{"compound": "silicon(II) sulfide (SiS)", "space_group": "Cmc21, no. 36", "method": "LDA", "volume [Å³/atom]": 21.0}
{"compound": "BiSb3O2Se4", "space_group": "Cm, no. 8", "method": "PBEsol", "formation energy [eV/atom]": -0.55}
{"compound": "Ta2VC3", "space_group": "P4/nmm, no. 129", "method": "HSE06", "remark": "without LO-TO splitting", "highest zone-center phonon frequency [cm-1]": 771}
{"compound": "Ba2Br5", "space_group": "Ibam, no. 72", "system": "under biaxial strain of -1.5% in the (001) plane", "method": "rev-vdW-DF2", "energy relative to the unstrained cell [meV/atom]": 2.729, "mean in-plane stress, positive in tension [GPa]": -0.901}
{"compound": "SrCd2N2", "space_group": "P-3m1, no. 164", "system": "at the lattice parameters of SrCa2N2", "method": "r²SCAN", "mean distance to the nearest neighbour [Å]": 2.497, "mean distance from the Cd site to its 4 nearest neighbours [Å]": 2.458}
{"compound": "Ti3TaO", "space_group": "Pm-3m, no. 221", "method": "HSE06", "lowest optical phonon at the zone centre (negative if imaginary) [cm⁻¹]": 184.0}
{"compound": "MgLaYAl", "space_group": "F-43m, no. 216", "method": "r²SCAN", "volume [Å³/atom]": 27.1}
{"compound": "Ta2Mn2IrRh3", "space_group": "Fmmm, no. 69", "method": "HSE06", "remark": "doubtful: it relaxed to a cell whose proportions differ from the given one's by over 8%", "formation energy [eV/atom]": -0.65}